First-principles data

According to r2SCAN, Ru3ZrSc2 (space group #164) has a bare plasma frequency ω_pl of 5.58 eV, a r.m.s. Fermi speed of 6.22 ×10⁵ m/s, a product of resistivity and mean free path of 10.5 ×10⁻¹⁶ Ω m², an ω_p,min of 5.50 eV, a largest intraband plasma frequency of 5.73 eV and a product of resistivity and electron mean free path along the most favourable axis of 10.5 ×10⁻¹⁶ Ω m². At the r²SCAN+rVV10 level, Au2BaSb2 (space group #11) shows an Au–Sb nearest-neighbor distance of 2.71 Å and a Ba–Au nearest-neighbor distance of 3.38 Å. At the r²SCAN+U+rVV10 level, V5MnI12 (space group #12) shows a V–I nearest-neighbor distance of 2.86 Å and a Mn–I nearest-neighbor distance of 2.91 Å. At the r2SCAN level, SrLa3Co (space group Cmmm) shows a La–Co nearest-neighbor distance of 2.74 Å and a first-neighbor distance r(Sr–Sr) of 3.98 Å. According to r2SCAN, PtIrBa6 (space group #148) has a 11 component of the elastic stiffness tensor in Voigt notation of 24.1 GPa, a 12 component of the elastic stiffness tensor in Voigt notation of 7.0 GPa, a 13 component of the elastic stiffness tensor in Voigt notation of 10.4 GPa, a 33 component of the elastic stiffness tensor in Voigt notation of 33.4 GPa, a 44 component of the elastic stiffness tensor in Voigt notation of 8.8 GPa and a 14 component of the elastic stiffness tensor in Voigt notation of -2.6 GPa. At the r²SCAN+rVV10 level, InCr3VTe8 (space group R3m) shows a net magnetic moment μ of 0.77 μB per atom. At the r2SCAN level, Sc2CSe (space group R-3m) shows a bare plasma frequency ω_pl of 1.23 eV, a r.m.s. Fermi speed of 4.31 ×10⁵ m/s, a product of resistivity and mean free path of 143 ×10⁻¹⁶ Ω m², an ω_p,min of 1.06 eV, a largest intraband plasma frequency of 1.31 eV and a product of resistivity and electron mean free path along the most favourable axis of 130 ×10⁻¹⁶ Ω m². According to r²SCAN with spin–orbit coupling, C2H8Br3CdN (space group #14) has a valence-band spin splitting Δ_v of 0.00 meV, a valence-band spin-splitting coefficient α of 0.00 eV Å, a spin-splitting energy ΔE (CB) of 0.00 meV and a conduction band spin splitting parameter α_c of 0.00 eV Å. According to r2SCAN, OsSr2NaO6 (space group #2) has an atomic volume of 13.3 Å^3/atom. According to r²SCAN+U+rVV10, Mn3K2Br2Cl6 (space group #166) has an electron effective mass in the ab plane of 1.8 m0. According to r2SCAN, SrMn2P2 (space group I4/mmm) has an average QTAIM charge of Sr of 1.49 e, an average QTAIM charge of Mn of 0.79 e and an average QTAIM charge of P of -1.53 e. According to r²SCAN+rVV10, InTeSe3 (space group P21/m) has a number of 5s electrons per indium atom in filled states of 1.0, a band center ε_5s − E_F of occupied In states of -5.90 eV, a number of 5p electrons per indium atom in filled states of 1.6, a number of 5s electrons per tellurium atom in filled states of 2.0, a band center ε_5s − E_F of occupied Te states of -11.38 eV and a number of 5p electrons per tellurium atom in filled states of 3.5. According to r²SCAN+U shifted to the HSE06 gap, NaLi2CrCl6 (space group C2/c) has a threshold energy for direct absorption of 1 per micrometer of 4.08 eV, a theoretical onset energy in excess of the band gap E_g of 0.29 eV, a threshold energy for direct absorption of 10 per micrometer of 4.56 eV, a direct optical absorption coefficient α at λ = 589 nm of 0.00 per μm and a theoretical maximum power conversion efficiency of a 0.5 μm thick solar cell from direct absorption of 0.0 %. At the r²SCAN+rVV10 level, BaAgTeF (space group P4/nmm) shows an electron effective mass m_n* (density of states) of 0.31 m0, a N_C (300 K) of 4.4e+18 per cm³, a gap to the next-higher conduction band of 0.16 eV, a hole eff. mass of 0.69 m0, a DOS effective mass m*_DOS (holes) of 2.5 m0 and a N_v at room temperature of 9.6e+19 per cm³. At the r2SCAN level, HgRbF4 (space group #15) shows a ΔH_f of -1.92 eV/atom. At the r²SCAN shifted to the HSE06 gap level, NbTi3La3Ba2O15 (space group #158) shows a n_o(589 nm) of 2.28 and a refractive index n_c at 589 nm of 2.14.